Calculated properties

reaction Al(CH3CH(CH2)CH3)3Br* → Al(CH3CH(CH2)CH3)2Br* + CH3CH(CH2)CH3* on Al-terminated D023-ZrAl3(110)
functional: r²SCAN+rVV10//rev-vdW-DF2
remark: the same calculation in rev-vdW-DF2 missed its lab check; only an estimate, as no saddle converged
activation barrier from the adsorbed reactant: 0.36 eV

OH-functionalized 4H-SiC(0001) with one group per top-layer Si atom, band of the Si-O stretch of OH bonded to Si (the higher in wavenumber of 2 such; one mode per cell) at the reacting site before the step O-H* + HfCl4 → O-HfCl3* + HCl, 1.0 nm² cell
functional: DFT (PBEsol)
remark: an idealized termination
harmonic wavenumber: 912 cm-1

C-substituted GaSb (F-43m, 3.12% C occupancy on the Sb site, 5.5×10²⁰ cm⁻³), periodic array of neutral dopants, at the undoped r2SCAN+rVV10 lattice, no spin-orbit coupling
functional: r2SCAN meta-GGA
remark: not checked against measurements
number of free holes per dopant: 1

α-cristobalite SiO2(101) with 4.9 single silanols per nm², reaction Ga-O-H* + Zr(NMe2)4 → Ga-O-Zr(NMe2)3* + HNMe2 (next cycle's ligand exchange; following O-H* + GaMe3 → O-GaMe2* + CH4 and then O-GaMe2* + H2O → O-GaMe(OH)* + CH4 and then O-GaMe(OH)* + H2O → O-Ga(OH)2* + CH4; the grafted Ga is bonded to one O and one OH of the surface), 1.63 nm² cell
functional: HSE06-D3(BJ)//r²SCAN+rVV10
remark: r2SCAN+rVV10 missed its lab check on barriers; a lower path may exist; other bonds change too; the starting surface has a lower form
activation barrier (from the adsorbed state): 0.62 eV
transition-state energy (relative to the separated reactants): -1.79 eV
reverse barrier (from the adsorbed products): 1.33 eV
overall barrier (largest rise from any state to a later one, desorption included): 1.74 eV

CaMgSi2O6 (amorphous), reaction Si-O + NH3 → Si-NH2 + H-O of one molecule with one Si-O bond, at one 1.62 Å bond picked for a low transition state, with the attacked Si bonded to 4 O, and the leaving O to 1 Si, 2 Mg and 1 Ca at angles of 77°, 96° and 147° to the bond, with the molecule beside it, before it reacts
functional: r²SCAN+rVV10
remark: a learned potential made the glass; other bonds change too
distance from the attacked Si to the leaving O: 1.63 Å
distance from the attacked Si to the molecule's N: 3.10 Å
distance from the molecule's N to the transferred H: 1.03 Å
distance from the leaving O to the transferred H: 2.50 Å

amorphous InGaO_x (In/Ga = 1/2), In atom (bonded to 5 O at 2.09 to 2.18 Å), defect-free, quenched sample 5
functional: HSE06 on r²SCAN geometries
remark: such values missed their lab check, which had only other elements; a learned potential made the glass
quadrupole coupling C_Q of ¹¹⁵In: 187 MHz

aminated m-HfO2(001) (3.8 bridging NH2, 3.8 bridging OH per nm²) with adsorbed XeF2, coverage 0.95 per nm², intact
functional: rev-vdW-DF2//r²SCAN+rVV10
remark: not checked against measurements; the surface is metastable, as it has a lower form; at best metastable, as a reacted form is lower in r2SCAN+rVV10
adsorption energy (negative if bound): -0.45 eV

ZnSe, Sn_Zn, charge +2, atom: Sn with 4 Se at 2.56 Å, part of the defect
functional: PBEsol ΔSCF on r²SCAN geometries
remark: such values missed their lab check, which had only other elements; less sure, as charge may have moved towards the hole
core-level Sn 3d binding-energy shift (relative to Sn on Zn's site at charge 0): 1.98 eV

bixbyite In2O3 (Ia-3), Ga on In's site next to interstitial O, in its lowest form at each charge
functional: HSE06 hybrid DFT
remark: the supercell may bias an open shell's anisotropy; not checked against measurements
lowest principal value of the elastic dipole (positive if it expands the crystal) (charge +1, Fermi level at the valence band top): -1.8 eV
middle principal value of the elastic dipole (positive if it expands the crystal) (charge +1, Fermi level at the valence band top): 0.9 eV
highest principal value of the elastic dipole (positive if it expands the crystal) (charge +1, Fermi level at the valence band top): 6.0 eV

gas-phase reaction SiH2I2 + CH3SH → SiHI2SCH3 + H2
functional: transition-state theory with Eckart tunneling on r²SCAN-D4//ωB97X-D3(BJ)
remark: the same calculation in ωB97M-V missed its lab check on rates
log10 of the rate constant in cm³ molecule⁻¹ s⁻¹ (100 °C, high-pressure limit): -34.3
log10 of the rate constant in cm³ molecule⁻¹ s⁻¹ (200 °C, high-pressure limit): -30.3
log10 of the rate constant in cm³ molecule⁻¹ s⁻¹ (300 °C, high-pressure limit): -27.6
log10 of the rate constant in cm³ molecule⁻¹ s⁻¹ (400 °C, high-pressure limit): -25.6

Si–O bond cleavage in Si(OH)3-OSn(OH)3 (tin silicate cluster model) by HF in aqueous solution, 3 further explicit waters, etchant at 1 mol/L, associative path
functional: ωB97M-V/SMD//B3LYP-D4
remark: this method missed its lab check; includes the metal's uptake of water; the metal may hold too few waters; forms with a further bridge, which can be much lower, were left out
electronic energy of the first transition state relative to the separated reactants (Si-F forms): -90.1 kJ/mol
electronic energy of the first intermediate relative to the separated reactants (adduct): -100.4 kJ/mol
electronic energy of the second transition state relative to the separated reactants (2 H transfers): -74.0 kJ/mol
electronic energy of the second intermediate relative to the separated reactants (adduct): -123.0 kJ/mol
electronic energy of the third transition state relative to the separated reactants (Si-O breaks): -101.7 kJ/mol

reaction Al(C2H5)2(EtCp)* → Al(C2H5)2* + (EtCp)* on Al-terminated NiAl(100)
functional: optB88-vdW//rev-vdW-DF2
remark: this method puts whole depositions too far uphill; an adsorbate's ring lies on the surface, and has nearly left its metal
reaction energy (each species adsorbed separately): -0.67 eV

a 5-layer stack of H-MoTe2 in AbA BcB CaC BcB AbA stacking, sites lettered from the bottom, anions in capitals
functional: rev-vdW-DF2 with spin-orbit coupling
remark: not checked against measurements
valence band maximum relative to the vacuum above (at K): -4.839 eV
share of the valence band maximum on layer 1 from the bottom: 0.00 %
share of the valence band maximum on layer 2 from the bottom: 2 %
share of the valence band maximum on layer 3 from the bottom: 96 %
share of the valence band maximum on layer 4 from the bottom: 2 %
share of the valence band maximum on layer 5 from the bottom: 0.00 %

bare Cu(111), C atom (bonded to H, O and 2 C; C-O 1.44 Å, C-C 1.51 Å; one of 3 alike) of intact adsorbed Ti(OiPr)4, coverage 0.67 per nm²
functional: r²SCAN+rVV10
bond length C-H: 1.11 Å
height above the adsorbate-free surface's top heavy atom: 2.9 Å

amorphous phase of In-Ga-Zn-O with 10:1:1 cation stoichiometry, defect-free
functional: LAK on r²SCAN geometries
remark: such values missed their lab check; a learned potential made the glass
mean size of the quadrupole coupling C_Q of ⁶⁷Zn (highest of 7 quenched samples): 27.9 MHz
scatter (1σ) of the mean size of the quadrupole coupling C_Q of ⁶⁷Zn (over 7 quenched samples): 4.2 MHz
mean size of the quadrupole coupling C_Q of ⁷¹Ga (mean over 7 quenched samples): 14.7 MHz
mean size of the quadrupole coupling C_Q of ⁷¹Ga (lowest of 7 quenched samples): 11.9 MHz
mean size of the quadrupole coupling C_Q of ⁷¹Ga (highest of 7 quenched samples): 17.0 MHz
scatter (1σ) of the mean size of the quadrupole coupling C_Q of ⁷¹Ga (over 7 quenched samples): 2.0 MHz

GaN, Zn_Ga–Zn_Ga center, charge -1, spin 1/2, about Cs symmetry, nucleus: Ga with 4 N at 1.93 to 1.95 Å, 1.93 Å from the atom with the most spin
functional: PBEsol on HSE06 geometries
remark: the isotropic part lacks core polarization
isotropic ⁶⁹Ga hyperfine coupling a: -51.7 MHz
axial ⁶⁹Ga hyperfine coupling b (A∥ = a + 2b): -1.93 MHz

the reaction Ni(tmeda)Cl2(g) + 1/2 CH3OH(g) → Ni(s) + tmeda(g) + 1/2 CO(g) + 2 HCl(g), tmeda: tetramethylethylenediamine
functional: RPBE//rev-vdW-DF2
remark: this method missed its lab check, putting depositions too far uphill
electronic reaction energy: 1.04 eV
reaction free energy with each gas at 1 bar (200 °C): -0.77 eV
reaction free energy with each gas at 1 bar (300 °C): -1.08 eV
reaction free energy with each gas at 1 bar (400 °C): -1.39 eV

SiH2I2 on the (0001) surface of θ-TaN with a full NH layer in the positions of the next N, coverage 1.12 per nm², intact
functional: r²SCAN+rVV10
remark: an idealized termination; at best metastable, as a reacted form is lower in r2SCAN+rVV10
shortest nonbonded distance from adsorbate I to surface H: 2.98 Å
largest change in I-Si bond length on adsorption: 0.009 Å
largest change in Si-H bond length on adsorption: 0.003 Å

Ir_Ni defect 0.7 Å beneath the Si-terminated (111) surface of NiSi2
functional: rev-vdW-DF2
remark: this method missed its lab check on pure metals
substitution energy (Ir taken from solid Ir, Ni returned to ferromagnetic solid Ni): -0.38 eV
segregation energy (from the like site 3.8 Å deep, negative if this site is favored): 0.18 eV

initially unpassivated In0.5Ga0.5As(110) with chlorine adsorbed to an areal density of 12.3 atoms/nm², 1.46 nm² cell
functional: r²SCAN+rVV10
remark: a rebuilt layer, which a real surface needn't reach; the alloy is an ordered stand-in
number of broken back bonds in the cell: 21

(2×2)-O_hcp/Ru(0001) at θ_O = 0.25, surface Ru atom (bonded to 9 Ru, and to N of the adsorbate; 1.1 Å below the adsorbate-free surface's top heavy atom) beside intact adsorbed HNEt2, coverage 0.99 per nm²
functional: RPBE ΔSCF on r²SCAN+rVV10 geometries
remark: its lab check passed, but had no case like this
core-level Ru 3d5/2 binding energy (from the Fermi level, calibrated to one measured line): 279.68 eV
core-level Ru 3d5/2 binding-energy shift (relative to the substrate's own line): -0.32 eV

initially bare β-Si3N4(10-10), after adsorbing 1.5 HBr per nm², 1.32 nm² cell
functional: r²SCAN+rVV10
remark: a rebuilt layer, which a real surface needn't reach; from a provisional projection
mean H-N ICOHP (added H bonded to 1 N): -8.60 eV
mean H-N bond order ICOBI (added H bonded to 1 N): 0.81

amorphous InGaO_x (In/Ga = 1/5), Ga atom (bonded to 4 O; 3.25 Å from the defect) at an O vacancy holding two H (charge 0; as two H on metals; the missing O was bonded to 3 Ga; nearest metals Ga at 1.9 Å, Ga at 1.9 Å, Ga at 2.1 Å, Ga at 3.1 Å and Ga at 3.6 Å)
functional: HSE06 on r²SCAN geometries
remark: such values missed their lab check; a learned potential made the glass
quadrupole coupling C_Q of ⁷¹Ga: -17.1 MHz

amorphous InZnO_x (In/Zn = 2/1), In atom (bonded to 5 O; to 6 O without the defect; 2.58 Å from the defect) at an O vacancy holding one H (charge +1; as H on metal; the missing O was bonded to 2 In and 2 Zn; nearest metals Zn at 2.2 Å, Zn at 2.3 Å, In at 2.3 Å, In at 2.6 Å and In at 3.0 Å)
functional: r2SCAN meta-GGA
remark: such values missed their lab check, which had only other elements; a learned potential made the glass; the sign means little, as η is near 1
quadrupole coupling C_Q of ¹¹⁵In: 250 MHz
field-gradient asymmetry η: 0.91